Calculated properties

| Compound | Symmetry | System | Method | Remark | Result |
|---|---|---|---|---|---|
| Y4AsTe3 | Cmmm | neutral N interstitial (N_i), calculated in a cell of 32 atoms | DFT (PBEsol) | - | DOS near EF (about ±0.4 eV) 0.380 states/eV per atom |
| Sr3Pd8Au | C2/m | neutral Pd vacancy (6-fold site), 36-atom cell | HSE06 hybrid DFT | - | DOS near EF (about ±0.4 eV) 0.355 states/eV per atom |
| Zr3Sb4 (zirconium antimonide) | I4/mmm | - | r2SCAN meta-GGA | - | DOS near EF (about ±0.4 eV) 0.473 states/eV per atom |
| Ta4Mo2RuCo | R-3m | neutral Ta vacancy (next to 1 Co, 4 Mo and 3 Ru), 32-atom cell | SOGGA | - | DOS near EF (about ±0.4 eV) 0.658 states/eV per atom; DOS spin polarization near EF 8.37 %; total spin moment per cell 0.939 μB; largest on-site spin moment 0.495 μB |
| intermetallic Rh3Pt5 | I4/mmm | - | SOGGA11 | - | DOS near EF (about ±0.4 eV) 1.598 states/eV per atom |
| Sn3Pb | I-42d | - | DFT (PBEsol) | - | DOS near EF (about ±0.4 eV) 0.512 states/eV per atom; highest zone-center phonon frequency of the computed cell 137.5 cm-1; enthalpy of mixing ΔH_mix with respect to pure I41/amd tin and I41/amd lead 8.008 meV atom⁻¹ |
| fluorite-type AuAl2 | - | substitutional As on the Al site (As_Al), site fraction 1/16 | DFT (PBEsol) | - | DOS near EF (about ±0.4 eV) 0.286 states/eV per atom |
| Ba8V7O22 | R-3m | Mo substituting for V (site 4 of 4), 1 in 7 | DFT (PBEsol) | - | DOS near EF (about ±0.4 eV) 0.413 states/eV per atom; DOS spin polarization near EF 46.50 %; total spin moment per cell 5.999 μB; largest on-site spin moment 1.419 μB |
| intermetallic Pd7Au2 | P-31m | - | DFT-LDA | - | DOS near EF (about ±0.4 eV) 1.469 states/eV per atom |
| intermetallic MgAu14Al | P4/mmm | neutral Au vacancy defect (Vac_Au) (site 5 of 5), calculated in a cell of 32 atoms | r2SCAN+SOC | - | DOS near EF (about ±0.4 eV) 0.315 states/eV per atom |
| Ti2ZnN (titanium zinc nitride) | P6_3/mmc | substitutional Cr on the Zn site (Cr_Zn), site fraction 1/8 | DFT (PBEsol) | - | DOS near EF (about ±0.4 eV) 0.613 states/eV per atom; DOS spin polarization near EF 4.49 %; total spin moment per cell 2.631 μB; largest on-site spin moment 2.643 μB |
| intermetallic ZrCuGa | P-6m2 | - | r2SCAN meta-GGA | - | DOS near EF (about ±0.4 eV) 0.401 states/eV per atom |
| intermetallic SrCaBi6 | P4/mmm | substitutional Ba on the Sr site (Ba_Sr), site fraction 1/4 | HSE12s | doubtful | DOS near EF (about ±0.4 eV) 0.489 states/eV per atom |
| intermetallic FeCoSn4 | I422 | neutral Sn vacancy defect (Vac_Sn), calculated in a cell of 24 atoms | HSE06 hybrid DFT | - | DOS near EF (about ±0.4 eV) 0.329 states/eV per atom; DOS spin polarization near EF -1.14 %; largest on-site spin moment 2.979 μB |
| intermetallic ScCuZnAl | F-43m | neutral Sc antisite on the Cu site (Sc_Cu), calculated in a cell of 32 atoms | HSE06 hybrid DFT | - | DOS near EF (about ±0.4 eV) 0.349 states/eV per atom |
| MoCuAl4 | P4/mmm | Cr substituting for Mo, 1 in 4 | optB88-vdW | - | DOS near EF (about ±0.4 eV) 0.551 states/eV per atom; DOS spin polarization near EF 4.30 %; largest on-site spin moment 2.797 μB |
| intermetallic WPt2 | Immm | - | r2SCAN+D3(BJ) | - | DOS near EF (about ±0.4 eV) 0.489 states/eV per atom |
| Zr3Ni2Si4 | C2/m | - | HISS | - | DOS near EF (about ±0.4 eV) 0.262 states/eV per atom |
| Y2Ni3ZnGe4 | P-4m2 | In substituting for Zn, 1 in 4 | DFT (PBEsol) | - | DOS near EF (about ±0.4 eV) 0.395 states/eV per atom |
| Z phase (NbCrN) | - | substitutional W on the Nb site (W_Nb), site fraction 1/8 | LAK | - | DOS near EF (about ±0.4 eV) 0.380 states/eV per atom |
| Ni8Sn2Sb (nickel tin antimonide) | Immm | - | DFT (PBEsol) | - | DOS near EF (about ±0.4 eV) 0.792 states/eV per atom; shear modulus (VRH average) 60.02 GPa; Hill Young's modulus EH 161.3 GPa; Voigt-Reuss-Hill Poisson ratio ν_VRH 0.344; polycrystalline longitudinal elastic wave velocity vl 5.170 km s⁻¹; vt (polycrystal) 2.520 km s⁻¹ |
| L12 VIr3 | - | substitutional Li on the vanadium site (Li_V), site fraction 1/8 | r2SCAN meta-GGA | - | DOS near EF (about ±0.4 eV) 0.599 states/eV per atom |
| intermetallic TiRhPtZn | I-4m2 | substitutional Mn on the Rh site (Mn_Rh), Mn doping level: 12.5% | HISS | - | DOS near EF (about ±0.4 eV) 0.272 states/eV per atom; DOS spin polarization near EF 0.99 %; total spin moment per cell 2.748 μB; largest on-site spin moment 4.243 μB |
| intermetallic RuCu8Al3 | P3m1 | neutral Al antisite on the Cu site (Al_Cu) (site 2 of 8), calculated in a cell of 36 atoms | BEEF-vdW | - | DOS near EF (about ±0.4 eV) 0.386 states/eV per atom |
| intermetallic Ta3Fe7CoSn | R3m | - | DFT (PBEsol) | - | DOS near EF (about ±0.4 eV) 1.087 states/eV per atom; DOS spin polarization near EF -23.03 %; largest on-site spin moment 1.634 μB; energy of mixing ΔE_mix (reference states: Ta3Fe8Sn and Ta3Co8Sn, both in space group R3m) 5.450 meV atom⁻¹ |
| intermetallic La5CoSn | P4/mmm | neutral Co antisite on the Sn site (Co_Sn), calculated in a cell of 28 atoms | HSE06 hybrid DFT | - | DOS near EF (about ±0.4 eV) 0.895 states/eV per atom |
| SrRh6Sn3As (strontium rhodium tin arsenide) | P-6m2 | neutral Rh vacancy defect (Vac_Rh) (11-fold site), calculated in a cell of 33 atoms | DFT (PBEsol) | - | DOS near EF (about ±0.4 eV) 0.452 states/eV per atom |
| Si5C | P2/m | - | SG4 | - | DOS near EF (about ±0.4 eV) 0.130 states/eV per atom |
| intermetallic SrPd4In | F-43m | - | MS1 | - | DOS near EF (about ±0.4 eV) 0.445 states/eV per atom |
| Sn4Ge5Si7 | Cm | neutral Ge interstitial, 32-atom cell | vdW-DF3-opt1 | - | DOS near EF (about ±0.4 eV) 0.239 states/eV per atom |
| intermetallic NiCu8Al3 | C2 | substitutional Au on the Cu site (Au_Cu) (site 5 of 5), site fraction 1/32 | r2SCAN+SOC | - | DOS near EF (about ±0.4 eV) 0.340 states/eV per atom |
| Ni2GaGeO6 | R3 | - | DFT (PBEsol) | - | DOS near EF (about ±0.4 eV) 0.254 states/eV per atom; DOS spin polarization near EF 73.89 %; largest on-site spin moment 1.198 μB |